DFT results

| crystal | symmetry | system | functional | remark | surface energy [J/m²] | lab value |
|---|---|---|---|---|---|---|
| (1 1 0) cubic Hg1 Rh2 S4 surface | Fd-3m | - | DFT-r2SCAN | may be polar | 0.98 | - |
| (2 0 1) orthorhombic C4 Hf1 Ta3 surface | Cmmm | - | DFT-r2SCAN | - | 1.79 | - |
| 6H-SiC | P63mc | (21-30) surface | DFT-r2SCAN | - | 3.30 | SiC (hexagonal, P63mc): mean surface energy 3 J/m² |
| Ni2NbSn | Fm-3m | (221) surface, no spin | DFT (LDA) | - | 1.78 | - |
| (1 0 -1) monoclinic Cu1 Si2 Zr2 surface | C2/m | - | DFT-r2SCAN | - | 2.00 | - |
| (1 1 0) orthorhombic B4 Ta2 V1 surface | Immm | - | DFT-PBEsol | - | 3.27 | - |
| (1 0 2) tetragonal As1 Ca1 Co1 H1 surface | P4/nmm | - | DFT-r2SCAN | - | 0.79 | - |
| (1 0 2) tetragonal Al1 Cu2 Ga1 Te4 surface | I-4 | - | r2SCAN+rVV10 | - | 0.56 | - |
| (10-10) hexagonal Ni2 Pt3 Sr1 surface | P6/mmm | - | DFT-r2SCAN | - | 1.69 | - |
| (0 1 0) orthorhombic As2 Sc3 Se1 surface | Immm | - | DFT-PBEsol | - | 0.70 | - |
| (1 1 -1) monoclinic Ag2 In1 Te3 surface | Cc | - | r2SCAN+rVV10 | - | 0.40 | - |
| (0 0 1) triclinic Be1 Hg3 Mg8 S12 surface | P1 | - | DFT-r2SCAN | - | 0.50 | - |